{"formula": "LaAuO3", "sg": "P21/c", "xc": "MPB, on r2SCAN with the gap of HSE06", "minimum center-to-center spacing of two waveguides at a wavelength of 532 nm [nm]": 649}